formula & symmetry & functional & mean distance from Ni to its 10 nearest neighbours [Å] & mean distance from Pd to its 10 nearest neighbours [Å] \\
\hline
Ni$_{3}$PdGe$_{2}$Si$_{2}$ & #6 & DFT-PBEsol & 2.542 & 2.596 \\
NiPdGeSi & #6 & DFT-PBEsol & 2.598 & 2.611 \\
Ni$_{3}$PdGeSi$_{3}$ & #6 & DFT-PBEsol & 2.519 & 2.585 \\